Computed values

amorphous Si3N4 surface with 4.3 NH2 nm⁻² and 4.3 NH nm⁻², reaction Mo(CO)6 → Mo(CO)5* + CO at a full inhibitor layer of pivalic acid (bound by tBuCOOH + NH2* → C5H9O2* + NH3; 3.4 per nm²), less one molecule per cell,, cell footprint 1.16 nm²
functional: r2SCAN+rVV10
remark: one patch of a glass that a learned potential made; the slab has a lower form
length of the reacting Mo–N bond in the transition-state structure: 3.97 angstrom
length of the reacting Mo–C bond in the transition-state structure: 3.93 angstrom

bare Mo(110), reaction [C5H14NSi]* + Mo(NtBu)2(NMe2)2 → NMe2* + [C5H14NSi]Mo(NtBu)2(NMe2)* (Mo(NtBu)2(NMe2)2 = bis(tert-butylimido)bis(dimethylamido)molybdenum) at a full inhibitor layer of (dimethylamino)trimethylsilane (bound by SiMe3(NMe2) → SiC5H14N* + ½ H2; 2.0 per nm²), 1.54 nm² cell
functional: r2SCAN+rVV10
shortest reacting Mo–N distance at the TS (of 3): 2.43 angstrom
TS Mo–N distance (reacting, longest of 3): 2.92 angstrom

clean (100)-oriented TiN surface, reaction Mo(NtBu)2(NMe2)2 → Mo(NtBu)2(NMe2)* + NMe2* (Mo(NtBu)2(NMe2)2 = bis(tert-butylimido)bis(dimethylamido)molybdenum) at a full inhibitor layer of bis(dimethylamino)dimethylsilane (bound by SiMe2(NMe2)2 → SiC4H12N* + C2H6N*; 1.1 per nm²), less one molecule per cell,, cell footprint 1.78 nm²
functional: r2SCAN+rVV10
remark: an unconfirmed saddle
length of the reacting Mo–N bond in the transition-state structure: 2.56 angstrom
length of the reacting N–Ti bond in the transition-state structure: 2.28 angstrom

pristine W(110), reaction Mo(NtBu)2(NMe2)2 → Mo(NtBu)2(NMe2)* + NMe2* (Mo(NtBu)2(NMe2)2 = bis(tert-butylimido)bis(dimethylamido)molybdenum) at a full inhibitor layer of butanethiol (bound by BuSH → C4H9* + S* + ½ H2; 2.7 per nm²), less one molecule per cell,, cell footprint 1.48 nm²
functional: r2SCAN+rVV10
length of the reacting Mo–N bond in the transition-state structure: 2.33 angstrom
length of the reacting Mo–W bond in the transition-state structure: 3.29 angstrom
length of the reacting N–W bond in the transition-state structure: 2.61 angstrom